Computed values

BaPdZnSb2 [P4/nmm] was studied in r2SCAN+rVV10, where its optical dielectric constant (real part, 633 nm) equals 3.9 and its imaginary part of the relative permittivity at 633 nm equals 11. CrMnAs [F-43m] was studied in r2SCAN meta-GGA, where its optical dielectric constant (real part, 633 nm) equals 8.2 and its imaginary part of the relative permittivity at 633 nm equals 9.4. Within r2SCAN meta-GGA, Ag4BiSb [F-43m] is found to have an optical dielectric constant (real part, 633 nm) of -13 and an imaginary part of the relative permittivity at 633 nm of 24. Ta2NbAu [Cmmm] was studied in r2SCAN meta-GGA, where its optical dielectric constant (real part, 633 nm) equals -12 and its imaginary part of the relative permittivity at 633 nm equals 23. Within r2SCAN meta-GGA, LaPt4Zn [F-43m] is found to have an optical dielectric constant (real part, 633 nm) of 7.3 and an imaginary part of the relative permittivity at 633 nm of 23. Within r2SCAN meta-GGA, BaIn8 [I4/mmm] is found to have an optical dielectric constant (real part, 633 nm) of -29 and an imaginary part of the relative permittivity at 633 nm of 28. Ti2V3Mo4 [P-3m1] was studied in r2SCAN meta-GGA, where its optical dielectric constant (real part, 633 nm) equals -1.2 and its imaginary part of the relative permittivity at 633 nm equals 29. Within r2SCAN meta-GGA, Hf4NiN2 [Cmcm] is found to have an optical dielectric constant (real part, 633 nm) of 3.0 and an imaginary part of the relative permittivity at 633 nm of 12.